First-principles data

Task: estimate the DFT (PBEsol) result for AlCdInSc (space group Pmmm, #47).
Answer: elastic Debye temperature 343.6 K

Q: What does DFT (PBEsol) give for NiRuHfSc (space group F$\bar{4}$3m, #216)?
A: The elastic Debye temperature is 321.1 K.

Task: estimate the DFT-LDA result for Sn$_2$Ni (space group Fm$\bar{3}$m, #225).
Answer: elastic Debye temperature 257.8 K

Q: What does DFT-LDA give for K$_2$TeBr$_4$ (space group I4/mmm, #139)?
A: The elastic Debye temperature is 153.4 K.